Simulation summary

[r2SCAN-D4/SMD//B3LYP-D4] wet-etch step in which HF in water breaks the Si-Ge bond of the SiGe cluster model Si(OH)3-GeH3, 3 further explicit waters, etchant at 1 mol/L, associative path (remark: this method missed its lab check; ωB97M-V's barriers for Ge and SiGe are far above those from measured etch rates): maximum Gibbs energy rise from the reactants or any minimum to a later transition state at 25 °C = 47.4 kJ/mol, log10 of the reaction rate per bond in 1/s from the Eyring equation at 25 °C with 1 M etchant = 4.5
[ωB97M-V/SMD//B3LYP-D4] F⁻-induced Si–O bond scission in Si(CH3)(OH)2–OH (low-k SiCOH cluster model) in aqueous solution, 3 further explicit waters, etchant at 1 mol/L, associative path (remark: this method missed its lab check): maximum Gibbs energy rise from the reactants or any minimum to a later transition state at 25 °C = 84.0 kJ/mol, log10 of the reaction rate per bond in 1/s from the Eyring equation at 25 °C with 1 M etchant = -1.9, per-bond log_10(k_TST/L mol⁻¹ s⁻¹) at 25 °C in the dilute limit = -1.9
[ωB97M-V/C-PCM//B3LYP-D4] the aqueous cleavage of the Si-O bond of Si(OSiH3)2Cl-OSiH3 (a cluster model of SiO2) by acid hydrolysis with H3O⁺, 3 further explicit waters, etchant at 1 mol/L, an alternative to the lowest path found, associative path (remark: this method missed its lab check; a structure keeps a stray imaginary mode; probably too high, as the hydronium must stay beside the bond): maximum Gibbs energy rise from the reactants or any minimum to a later transition state at 25 °C = 131.0 kJ/mol
[DLPNO-CCSD(T)/CBS//B3LYP-D4 plus ωB97M-V/SMD solvation] scission of the germanium–fluorine bond of the anion [GeF4-F]⁻ by aqueous OH⁻, 3 further explicit waters, etchant at 1 mol/L, associative path (remark: this method missed its lab check; continuum solvation is poor at so high a charge): maximum Gibbs energy rise from the reactants or any minimum to a later transition state at 25 °C = 55.4 kJ/mol, log10 of the reaction rate per bond in 1/s from the Eyring equation at 25 °C with 1 M etchant = 3.1
[LC-ωPBE-D3(BJ)/SMD//B3LYP-D4] Si–O bond-breaking reaction of water with Si(OH)F2-OSiH3 (a cluster mimicking SiO2) promoted by F⁻(aq), 3 further explicit waters, etchant at 1 mol/L, associative path (remark: this method missed its lab check): Δ‡G at 25 °C (greatest increase from the reactants or any preceding local minimum, counting those off the path) = 57.9 kJ/mol, log10 of the reaction rate per bond in 1/s from the Eyring equation at 25 °C with 1 M etchant = 2.6
[ωB97M-V/C-PCM//B3LYP-D4] aqueous cleavage of the Si-O bond of Si(OSi(OH)3)F2-OSi(OH)3 (a cluster model of SiO2) by F⁻, 3 further explicit waters, etchant at 1 mol/L, an alternative to the lowest path found, associative path (remark: this method missed its lab check): maximum Gibbs energy rise from the reactants or any minimum to a later transition state at 25 °C = 60.3 kJ/mol
[ωB97M-V/C-PCM//B3LYP-D4] wet-etch step in which HF and H3O⁺ in water jointly break the Ga-O bond of the Ga2O3 cluster model GaF2(H2O)-OGa(OH)2(H2O), 3 further explicit waters, etchant at 1 mol/L, its parts already together, a path on which the metal first binds the new group (remark: this method missed its lab check; the metal has fewer neighbors than in many solids, so may react far more easily than its film; the metal may hold too few waters; ωB97M-V's barriers on metals are below measured ones; forms with a further bridge, which can be much lower, were left out): maximum Gibbs energy rise from the reactants or any minimum to a later transition state at 25 °C = 46.0 kJ/mol, log₁₀(k_TST/s⁻¹) per bond (25 °C, [preassociated etchant] = 1 M) = 4.7
[DLPNO-CCSD(T)/CBS//B3LYP-D4 plus ωB97M-V/SMD solvation] wet-etch reaction in which HF2⁻(aq) splits the Si-Cl bond at a residual Cl site of SiO2 represented by the cluster Si(OSiH3)(OH)2-Cl, 3 further explicit waters, etchant at 1 mol/L, associative path (remark: this method missed its lab check): maximum Gibbs energy rise from the reactants or any minimum to a later transition state at 25 °C = 31.5 kJ/mol, log10 of the reaction rate per bond in 1/s from the Eyring equation at 25 °C with 1 M etchant = 7.3
[PBE0-D3(BJ)/SMD//B3LYP-D4] aqueous cleavage of the Si-O bond of Si(OH)3-OH by water (helped by H3PO4), 3 further explicit waters, etchant at 1 mol/L, an alternative to the lowest path found, associative path (remark: this method missed its lab check): maximum Gibbs energy rise from the reactants or any minimum to a later transition state at 25 °C = 75.7 kJ/mol
[DLPNO-CCSD(T)/CBS//B3LYP-D4 plus ωB97M-V/SMD solvation] Si–C cleavage reaction of Si(OH)3-CH2SiH3 (a cluster modeling SiC or SiCO) with HF in water, 2 further explicit waters, etchant at 1 mol/L, dissociative path (remark: this method missed its lab check): maximum Gibbs energy rise from the reactants or any minimum to a later transition state at 25 °C = 170.5 kJ/mol, log10 of the reaction rate per bond in 1/s from the Eyring equation at 25 °C with 1 M etchant = -17.1
[ωB97M-V/C-PCM//B3LYP-D4] Si-O bond-breaking step in the hydrolysis of Sn silicate by liquid water (cluster model Si(OH)3-OSn(OH)3), 3 further explicit waters, in pure water, an alternative to the lowest path found, associative path (remark: this method missed its lab check; the metal has fewer neighbors than in many solids, so may react far more easily than its film; the metal may hold too few waters; forms with a further bridge, which can be much lower, were left out): maximum Gibbs energy rise from the reactants or any minimum to a later transition state at 25 °C = 69.7 kJ/mol
[DLPNO-CCSD(T)/CBS//B3LYP-D4 plus ωB97M-V/SMD solvation] the aqueous cleavage of the Si-O bond of Si(CH3)2F-OSiH3 (a cluster model of a low-k organosilicate) by water, 3 further explicit waters, in pure water, associative path (remark: this method missed its lab check; a lower path may exist): maximum Gibbs energy rise from the reactants or any minimum to a later transition state at 25 °C = 121.1 kJ/mol, base-10 logarithm of the per-bond Eyring rate (s⁻¹) in neat water at 25 °C = -8.4
[LC-ωPBE-D3(BJ)/SMD//B3LYP-D4] H3O⁺-mediated Al–O bond hydrolysis in Al(OH)2(H2O)–OAl(OH)2(H2O) (Al2O3 cluster model) in aqueous solution, 3 further explicit waters, etchant at 1 mol/L, hydrolysis (remark: this method missed its lab check; the metal has fewer neighbors than in many solids, so may react far more easily than its film; the metal may hold too few waters; ωB97M-V's barriers on metals are below measured ones; forms with a further bridge, which can be much lower, were left out): maximum Gibbs energy rise from the reactants or any minimum to a later transition state at 25 °C = 53.4 kJ/mol, log10 of the reaction rate per bond in 1/s from the Eyring equation at 25 °C with 1 M etchant = 3.4
[LC-ωPBE-D3(BJ)/SMD//B3LYP-D4] breaking of the Si-N bond in a cluster model of SiCN, Si(CH3)2(NH2)-NHSiH3, on reaction with HF2⁻ in the aqueous phase, 3 further explicit waters, etchant at 1 mol/L, associative path (remark: this method missed its lab check; probably overstates the barrier, as another protonated group would leave first; ωB97M-V's Si-N barriers are far below those from measured etch rates): maximum Gibbs energy rise from the reactants or any minimum to a later transition state at 25 °C = 74.2 kJ/mol, log10 of the reaction rate per bond in 1/s from the Eyring equation at 25 °C with 1 M etchant = -0.2
[PBE0-D3(BJ)/SMD//B3LYP-D4] the aqueous cleavage of the Si-C bond of SiF3-CH2CH2SiH3 (a cluster model of SiC or SiCO) by water, 3 further explicit waters, in pure water, associative path (remark: this method missed its lab check): maximum Gibbs energy rise from the reactants or any minimum to a later transition state at 25 °C = 141.8 kJ/mol, base-10 logarithm of the per-bond Eyring rate (s⁻¹) in neat water at 25 °C = -12.0
[ωB97M-V/SMD//B3LYP-D4] Ga–O cleavage of [Ga(OH)3-OSi(OH)3]⁻(aq) by OH⁻(aq) (Ga silicate cluster model), 3 further explicit waters, etchant at 1 mol/L, hydrolysis (remark: this method missed its lab check; continuum solvation is poor at so high a charge; the metal has fewer neighbors than in many solids, so may react far more easily than its film; the metal may hold too few waters; ωB97M-V's barriers on metals are below measured ones; forms with a further bridge, which can be much lower, were left out): maximum Gibbs energy rise from the reactants or any minimum to a later transition state at 25 °C = 35.3 kJ/mol, log10 of the reaction rate per bond in 1/s from the Eyring equation at 25 °C with 1 M etchant = 6.6